Calculated properties

crystal & symmetry & system & theory & remark & result \\
\hline
HfNi4P2 & P42/mnm & (110) surface, ending in Hf2P2 over 2 Ni and, on the other side, ending in 2 Ni over 2 Ni and P & r2SCAN meta-GGA & - & mean surface energy γ 2.13 J/m2; mean surface stress (f$_{xx}$ + f$_{yy}$)/2 (tension positive) 2.5 N/m \\
YFe$_{4}$Si & Cmmm, No. 65 & (110) face, outermost layer YFe, subsurface Fe & r2SCAN meta-GGA & - & vacuum work function 3.31 eV \\
HZO & Pc, No. 7 & tungsten replacing hafnium complexed with yttrium replacing zirconium, an ordered alloy & HSE06 hybrid DFT & some electrons of W_Hf–Y_Zr(-4) may be the host's own; some electrons of W_Hf(-3) may be the host's own & complex binding energy for (W$_\text{Hf}$-Y$_\text{Zr}$)$^{4-}$ formed from W$_\text{Hf}^{3-}$ + Y$_\text{Zr}^{1-}$ (energy released on pairing) -0.31 eV \\
Cd2SnSiAs4 & I-4 & C on As's site & r2SCAN+rVV10 with HSE06 band edges & - & (0/1-) CTL above the VBM 0.02 eV; (0/1-) CTL below the CBM 0.90 eV \\
alpha-zinc metaphosphate & - & (110) face, outermost layer O, subsurface P, from the bulk band edges & r2SCAN meta-GGA & - & valence band maximum below the vacuum level 10.48 eV \\
VPt3 & Pm-3m & neutral V vacancy, V-rich & r2SCAN meta-GGA & - & ΔE$_{f}$ without atomic relaxation 2.10 eV; ΔM$_{net}$ -3.4 Bohr magnetons \\
MgIn2S4 & Fd-3m & In on S's site & HSE06 hybrid DFT & - & (3+/1+) CTL above the VBM 2.19 eV; (3+/1+) CTL below the CBM 0.56 eV; (1+/1-) CTL above the VBM 2.36 eV; (1+/1-) CTL below the CBM 0.39 eV; (1-/2-) CTL above the VBM 2.72 eV; (1-/2-) CTL below the CBM 0.03 eV \\
beta-magnesium molybdate & - & hydrogen interstitial defect & HSE06 hybrid DFT & - & (1+/0) CTL above the VBM 3.49 eV; (1+/0) CTL below the CBM 1.71 eV; (0/1-) CTL above the VBM 5.13 eV; (0/1-) CTL below the CBM 0.06 eV \\
Ba$_{2}$Yb(BO$_{3}$)$_{2}$Cl & P2$_{1}$/m, No. 11 & - & r2SCAN meta-GGA & - & enthalpy of formation -3.10 eV atom⁻¹ \\
half-Heusler yttrium palladium bismuthide & - & (111) face, outermost layer Bi, subsurface Pd & r2SCAN meta-GGA & - & vacuum work function 4.89 eV \\
β-silicon nitride & - & boron replacing silicon complexed with a missing nitrogen atom & HSE06 hybrid DFT & - & (2+/0) CTL above the VBM 1.16 eV; (2+/0) CTL below the CBM 4.62 eV \\
YbPdGa & Pnma, No. 62 & (001) face, outermost layer Yb, subsurface Pd & r2SCAN meta-GGA & - & vacuum work function 2.91 eV \\
Cs2RbFe(CN)6 & P21/c & (010) surface, ending in N (out of CN2) over CN (out of CN2), C, Cs, N, C, RbFe, C, N, Cs, C, CN2, CN2 and C, from the bulk band edges & HSE06 hybrid DFT & - & E$_{vac}$ − E$_{CBM}$ 4.74 eV \\
HgTe & P3221 & interstitial Te & HSE06 hybrid DFT & - & (2+/0) CTL above the VBM 0.38 eV; (2+/0) CTL below the CBM 0.58 eV \\
BaSiN$_{2}$ & Cmce, No. 64 & silicon interstitial & HSE06 hybrid DFT & further charges may be stable & (1+/0) CTL above the VBM 2.50 eV; (1+/0) CTL below the CBM 1.62 eV \\
IrSbP & P2$_{1}$/c, No. 14 & silicon replacing phosphorus, in the growth that favours it most & r2SCAN with HSE06 band edges & - & formation energy E$_{f}$ of the defect with charge 0 for a Fermi level at the top of the valence band 0.93 eV; formation energy E$_{f}$ of the defect with charge -1 for a Fermi level at the top of the valence band 0.95 eV \\